Na$_3$LuY$_2$(P$_2$S$_6$)$_3$ (space group P$\bar{1}$) was studied in r2SCAN+rVV10, where its E$_{form}$ equals -1.1 eV atom⁻¹.
Within r2SCAN+rVV10, NdRuSi (space group P4/nmm) is found to have an E$_{form}$ of -0.8 eV atom⁻¹.
Within r²SCAN, Sc$_{23}$GeSe$_{24}$S$_{24}$ (space group P1) is found to have an E$_{form}$ of -1.6 eV atom⁻¹.
SrMgNi$_4$ (space group F$\bar{4}$3m) was studied in r²SCAN, where its E$_{form}$ equals 0.0 eV atom⁻¹.